Task: estimate the vdW-DF3-opt2 result for In2PbGeTe2 [Cm] (under biaxial strain of +3% in the (001) plane).
Answer: strain-induced change in total energy 10.35 meV per atom and half-trace of the in-plane stress tensor (compression negative) 1.667 GPa

Q: What does MACE-MPA-0 (machine-learned potential) give for SrZnOTe [P63mc] (under biaxial strain of +1.5% in the (10-10) plane)?
A: The strain-induced change in total energy is 2.429 meV per atom and the half-trace of the in-plane stress tensor (compression negative) is 1.049 GPa.

Q: What does GAM give for Mg2GeO4 [Imma] (uniaxial [001] strain of -1%)?
A: The strain-induced change in total energy is 0.681 meV per atom and the axial stress under uniaxial loading (tensile positive) is -1.715 GPa.

Q: What does DFT (PBEsol) give for BeAg2GeTe3Se [P1] (+1.5% biaxial strain in the (001) plane)?
A: The strain-induced change in total energy is 2.021 meV per atom and the half-trace of the in-plane stress tensor (compression negative) is 0.806 GPa.

Task: estimate the PET-OMAD-S+D3(BJ) (machine-learned potential) result for AgIn3Sb2Te2 [P-4m2] (under biaxial strain of +2% in the (001) plane).
Answer: strain-induced change in total energy 3.641 meV per atom and half-trace of the in-plane stress tensor (compression negative) 0.804 GPa

Task: estimate the r2SCAN meta-GGA result for NbVO5 [Pmn21] (+2.4% biaxial strain in (001), no Poisson relaxation).
Answer: strain-induced change in total energy 10.99 meV per atom and half-trace of the in-plane stress tensor (compression negative) 5.167 GPa

Task: estimate the HSE06 hybrid DFT result for Cu2HgSnSe3Te [Cm] (-1.5% biaxial strain in (010), no Poisson relaxation).
Answer: strain-induced change in total energy 4.763 meV per atom and half-trace of the in-plane stress tensor (compression negative) -2.002 GPa

Q: What does PET-OMat-S (machine-learned potential) give for TiNbRu3Ga [Amm2] (+3% strain along [001], no Poisson relaxation)?
A: The strain-induced change in total energy is 12.58 meV per atom and the axial stress under uniaxial loading (tensile positive) is 8.778 GPa.

Task: estimate the GFN1-xTB (tight binding) result for 3R-WS2 [R3m] (+3% [1-100]/[11-20] shear strain).
Answer: strain-induced change in total energy 3.997 meV per atom and shear stress component 2.518 GPa

Task: estimate the GFN1-xTB (tight binding) result for ordered Ge0.125Si0.875 [P-4m2] (under biaxial strain of +4.5% in the (001) plane).
Answer: strain-induced change in total energy 32.11 meV per atom and half-trace of the in-plane stress tensor (compression negative) 4.797 GPa

Task: estimate the r2SCAN meta-GGA result for Ag2O3 [Fdd2] (+3% uniaxial strain along [001]).
Answer: strain-induced change in total energy 1.276 meV per atom and axial stress under uniaxial loading (tensile positive) 1.074 GPa

Task: estimate the DFT (PBEsol) result for MgAg2Cu [I4/mmm] (under biaxial strain of +2.4% in the (110) plane) (remark: doubtful).
Answer: strain-induced change in total energy 8.560 meV per atom

Q: What does AM05 give for orthorhombic LaInO3 [Pnma] (uniaxial [100] strain of -2.25%)?
A: The strain-induced change in total energy is 3.512 meV per atom and the axial stress under uniaxial loading (tensile positive) is -3.396 GPa.

Q: What does DFT (PBEsol) give for orthorhombic LaScO3 (+2.4% strain along [010], no Poisson relaxation)?
A: The strain-induced change in total energy is 5.765 meV per atom and the axial stress under uniaxial loading (tensile positive) is 5.663 GPa.

Task: estimate the PET-MAD-S 1.6 (machine-learned potential) result for LiRhF4 [Cmmm] (+2.4% uniaxial strain along [010], other dimensions held).
Answer: strain-induced change in total energy 0.987 meV per atom and axial stress under uniaxial loading (tensile positive) 1.088 GPa

Task: estimate the PET-OMat-S (machine-learned potential) result for CsRbTl2Hg2S4 [P2] (under biaxial strain of +0.5% in the (001) plane).
Answer: strain-induced change in total energy 0.073 meV per atom and half-trace of the in-plane stress tensor (compression negative) 0.059 GPa

Q: What does PET-OMAD-S+D3(BJ) (machine-learned potential) give for Sn3S5Se [P31m] (under biaxial strain of -0.75% in the (0001) plane)?
A: The strain-induced change in total energy is 1.093 meV per atom and the half-trace of the in-plane stress tensor (compression negative) is -1.095 GPa.

Task: estimate the r2SCAN meta-GGA result for CdIn2SnO6 [R3] (+3% strain along [1-100], no Poisson relaxation) (remark: doubtful: two programs disagree under PBEsol).
Answer: strain-induced change in total energy 9.686 meV per atom

Task: estimate the rev-vdW-DF2 result for Sr4GeTeI2 [P2/m] (+3% uniaxial strain along [100]).
Answer: strain-induced change in total energy 4.017 meV per atom and axial stress under uniaxial loading (tensile positive) 1.115 GPa

Q: What does r2SCAN meta-GGA give for Cs2SnHgBr6 [R-3] (under biaxial strain of +2.4% in the (0001) plane)?
A: The strain-induced change in total energy is 4.245 meV per atom and the half-trace of the in-plane stress tensor (compression negative) is 0.757 GPa.

Q: What does PET-OMat-S (machine-learned potential) give for ordered Al0.5In0.5N [P-4m2] (+3% strain along [100], no Poisson relaxation)?
A: The strain-induced change in total energy is 10.16 meV per atom and the axial stress under uniaxial loading (tensile positive) is 8.096 GPa.

Q: What does MACE-MPA-0+D3(BJ) (machine-learned potential) give for alpha-quartz GeO2 [P3121] (+1.6% uniaxial strain along [1-100], other dimensions held)?
A: The strain-induced change in total energy is 0.743 meV per atom and the axial stress under uniaxial loading (tensile positive) is 1.055 GPa.

Task: estimate the PBEsol+D3(BJ) result for BeCu2SnTe4 [I-4] (uniaxial [100] strain of -2.4%).
Answer: strain-induced change in total energy 2.073 meV per atom and axial stress under uniaxial loading (tensile positive) -1.045 GPa

Task: estimate the r2SCAN+D3(BJ) result for Sb4Se4BrCl3 [P3m1] (-2.4% uniaxial strain along [1-100]).
Answer: strain-induced change in total energy 2.388 meV per atom and axial stress under uniaxial loading (tensile positive) -1.063 GPa